## tetragonal SrS<sub>2</sub>(112) on monoclinic Al<sub>2</sub>O<sub>3</sub>(100)
r2SCAN+rVV10 results
W<sub>sep</sub>: 0.950 J m⁻²
shortest nearest-neighbour distance across the interface: 2.38 Å
interface dipole potential step ΔV: -0.494 eV